Simulation summary

Formula	Case	Functional	Shift of the vacuum level by the adsorbate (relative to the adsorbate-free surface) [eV]
α-cristobalite SiO₂(101) surface with 4.9 single silanol groups per nm²	intact adsorbed SiH3(NMe2), coverage 0.61 per nm²	r2SCAN on r2SCAN+rVV10 geometries	-0.42